First-principles data

When the reaction Hf(NMe2)4 → C8H23HfN4* + H* (by C-H scission; Hf(NMe2)4 = tetrakis(dimethylamido)hafnium) at a full inhibitor layer of 2,2,6,6-tetramethyl-3,5-heptanedione (enol) (bound by Hthd → C11H19O2* + ½ H2; 1.3 per nm²) on bare Cu(111) (1.48 nm² cell) is calculated with r2SCAN+rVV10 (remark: the inhibitors move aside, over an unknown barrier), the Bader charge of the reacting Cu atom at the transition state is 0.08 e, the Bader charge of the reacting C atom at the transition state is 0.55 e and the Bader charge of the reacting H atom at the transition state is -0.27 e.
We ran r2SCAN+rVV10 on the reaction Ru(EtCp)2 → C14H17Ru* + H* (by C-H scission, and then H2O leaves to the gas; Ru(EtCp)2 = bis(ethylcyclopentadienyl)ruthenium) at a full inhibitor layer of (dimethylamino)trimethylsilane (bound by SiMe3(NMe2) + H* → SiC3H9* + C2H7N; 2.8 per nm²) on Cu native-oxide surrogate, Cu2O(100) with 5.6 bridging OH per square nanometer (simulation cell cross-section 1.43 nm²) (remark: a surface atom is drawn up, over an unknown barrier; an unconfirmed saddle) and found that its Bader charge of the reacting Cu atom at the transition state is 0.60 e, its Bader charge of the reacting O atom at the transition state is -1.22 e, its Bader charge of the reacting C atom at the transition state is -0.38 e and its Bader charge of the reacting H atom at the transition state is 0.34 e.